First-principles data

r²SCAN+rVV10 gives CsAsS6 [No. 31] (face: (2 1 0)) an equilibrium crystal shape (ECS) flatness of 1.03 and a relative area of the {210} form in the equilibrium morphology of 0.0 %.